DFT results

- C10H2CuF12O4 in P-1, at 3 GPa: r2SCAN+D3(BJ) (remark: without LO-TO splitting) top zone-centre optical mode 3318 1/cm
- AgInBi in R3m: r2SCAN+rVV10 (remark: doubtful) mean Fermi speed 10.55 10⁵ m/s
- Zr3V2C3N2 in I4/mmm: DFT-HSE06 formation energy -1.05 eV atom⁻¹
- silver telluride Ag2Te3 in Fdd2, No. 43, +1.8% shear, axes [001] and [100]: DFT-r2SCAN (remark: doubtful: the gap is so narrow that the bands may be crossed or inverted) calculated E_g^dir 0.494 eV
- TaNb2Mo4 intermetallic in R3m, No. 160: PET-OMAD-S (machine-learned potential) minimum optical phonon frequency ω_min at the Γ point (imaginary modes negative) 30.83 1/cm
- SiCl3 in R-3, No. 148: r2SCAN+D3(BJ) median ħω of optical transitions 10.15 eV
- YFeGa intermetallic in P4/nmm, No. 129: MS0 average volume per atom 18.9 Å³ per atom
- Cu4ScInAl2S4Se4 in C2, No. 5, under biaxial strain of +1% in the (100) plane: CHGNet 0.3.0 (machine-learned potential) strain-induced change in total energy 0.660 meV/atom, average in-plane stress (tensile positive) 0.538 GPa